Computed values

Task: estimate the ωB97M-V//ωB97X-D3(BJ) result for the dissociation of W(CO)2(N2)⁺ into W(CO)2 and N2⁺ in the gas phase (remark: not checked against measurements; unsure, as CCSD(T) disagrees).
Answer: D(0 K) 9.94 eV

Q: What does ωB97M-V//r2SCAN+rVV10 give for the reaction SiMe2Cl2 → SiC2H6Cl* + Cl* (SiMe2Cl2 = dichlorodimethylsilane) on amorphous Si3N4 with 4.3 NH2 and 4.3 NH per 100 Å² of surface (surface cell area 1.16 nm²) (remark: r2SCAN+rVV10 missed its lab check on barriers; its edge-sharing tetrahedra may be unusually reactive; one patch of a glass that a learned potential made; the slab has a lower form)?
A: The energy barrier with respect to the adsorbed state is 0.90 eV and the ΔE‡ relative to the separated reactants is 0.20 eV.